HSE gives Fe2 Pd5 Pt2 (001) (space group C2/m) (7.8 Å film) a density of states within about 0.2 eV of the Fermi level of 0.418 states/eV per atom, a spin polarisation near the Fermi level of -48.37 % and a largest spin moment on one atom of 3.840 μB.

HSE gives a (110) thin film of Cu2 Nb1 (about 10 Å thick ({100} on the underlying cubic axes), with Ru for the outermost Cu) a density of states within about 0.2 eV of the Fermi level of 0.605 states/eV per atom.

PBEsol+SOC predicts that Cs1 Pr1 S2 (space group R-3m) has a density of states within about 0.2 eV of the Fermi level of 1.857 states/eV per atom, a largest spin moment on one atom of 1.859 μB and a largest orbital moment on one atom, in size of 2.019 μB.

HSE gives Co1 Ni3 Pt1 (110) (space group I4mm) (7.3 Å film) a density of states within about 0.2 eV of the Fermi level of 0.284 states/eV per atom, a spin polarisation near the Fermi level of 1.42 % and a largest spin moment on one atom of 2.117 μB.